We ran ωB97X-D3(BJ) on the metathesis reaction ReCl₅ + AlI₃ → ReCl₄I + AlClI₂ in the gas phase and found that its Re-I distance (new bond, first product) is 2.51 Å, its Re–I Mayer bond order in the first product (new bond) is 1.30 and its Hirshfeld charge of Re in the first product is 0.39 e.